Computed values

We ran GFN1-xTB (tight binding) on a 2D slab of Mo₃WS₈ (uniaxially strained by +3% along a shortest lattice vector) and found that its calculated VBM–CBM gap is 1.25 eV.
When Na₄Cl₃Br (space group #139) (+1.5% equibiaxial strain in (100)) is calculated with PBEsol+D3(BJ), the calculated VBM–CBM gap is 4.44 eV.
When arsenolite (As₂O₃) is calculated with r²SCAN+rVV10, the calculated VBM–CBM gap is 4.48 eV. Experimentally, it has a band gap of 4.0 eV (senarmontite type).
When HgCd₃Te₄ (space group #8) (+2% equibiaxial strain in (100)) is calculated with HSE06@PBE, the calculated VBM–CBM gap is 0.67 eV. In experiments on Cd0.75Hg0.25Te (alloy, F-43m), the optical gap is 1.15 eV (film, electrodeposited as x = 0.72, annealed at 300 C with Hg loss, optical absorption).
When Na4Au2SbAs (space group Amm2) (+0.75% biaxial strain in the (100) plane) is calculated with HSE06@PBE, the calculated VBM–CBM gap is 0.75 eV.
We ran HSEsol on Sc2InGaO6 (space group R3) (+4.5% shear strain between [0001] and [11-20]) and found that its calculated VBM–CBM gap is 5.34 eV.
When VHf (space group #187) is calculated with DFT (PBEsol), the calculated VBM–CBM gap is 0.00 eV.
We ran PBE0 on Ti₂SnPb₃O₉ (space group #123) and found that its calculated VBM–CBM gap is 3.70 eV.